DFT results

Within hybrid DFT (HSE06), Mg3Ru2PdSn3 [P-62m] is found to have a computed electronic band gap of 0.00 eV. Within r²SCAN+U, EuCoO3 perovskite is found to have a computed electronic band gap of 0.34 eV. Au4InSb [Cm] was studied in hybrid DFT (HSE06), where its computed electronic band gap equals 0.00 eV. Within DFT (r2SCAN), YMg2Au2Zn2 [R-3m] is found to have a computed electronic band gap of 0.00 eV.